At the rSCAN level, GaAlAsBi (No. 25) shows an atomic volume of 27 Å^3/atom. At the PBE+D3(BJ) level, ScSb₃Se₄Te₂ (No. 160) (-0.5% biaxial strain in the (0001) plane) shows an atomic volume of 27 Å^3/atom.